At the HSE level, an In_Al center (site 1 of 2) in trigonal Ga3AlP4 [P3m1, trigonal] (1 in 6) shows a calculated widest band gap in the vicinity of the Fermi level of 2.156 eV and a calculated gap between the highest occupied and lowest unoccupied levels of 2.156 eV.